fcc Cu Σ17(410)[001] STGB with a solute Co atom, A = 0.79 nm² per solute; r2SCAN (remark: not checked against measurements); free surface segregation energy E_seg (bulk Cu substitutional reference, as-cleaved solute site, exothermic negative): 0.10 eV
Ni at the Cu(111)/TaN(0001) coincidence interface with N-terminated WC-type TaN, 1 solute per 0.66 nm², 4:3 surface unit cell match, twist angle 30°, TaN strain -0.6% and -0.6%; r2SCAN (remark: not checked against measurements; an idealized interface, with no sites tried inside the TaN; the fracture surfaces are metastable); fracture-surface segregation energy of a solute in Cu, from a bulk substitutional site to the Cu fracture surface, negative if bound: 0.03 eV
Ni at the coincidence interface of Cu(111) with Ti-terminated TiN(111), one solute atom per 0.66 nm², matched at 4:3 surface cells, rotated by 30°, TiN strained by -2.4% and -2.4%; r2SCAN (remark: not checked against measurements; an idealized interface, with no sites tried inside the TiN; the conductor would break within itself first); free-surface segregation energy of a solute from a substitutional site in bulk Cu to the TiN fracture surface (negative if bound): 0.25 eV
Ti at the coincidence interface of Cu(111) with C-terminated 3C-SiC(-1-1-1), one solute atom per 0.72 nm², matched at 13:9 surface cells, rotated by 13.9°, SiC strained by -1.4% and -1.4%; r2SCAN (remark: not checked against measurements; an idealized interface, with no sites tried inside the SiC; includes a transfer of charge that parted faces wouldn't have); free-surface segregation energy of a solute from a substitutional site in bulk Cu to the SiC fracture surface (negative if bound): -3.20 eV